Crystal; Symmetry; Case; Method; Result
Pb₂HfGeN₄; Cm; under uniaxial strain of +1% in the [100] direction; HSE06@PBE; calculated electronic band gap 2.59 eV
ordered W₀.₅Mo₀.₅Se₂; -; 2D sheet, uniaxial ε = +0.75% along the shortest lattice translation; revPBE; direction-averaged hole mass mh (harmonic mean) 0.542 mₑ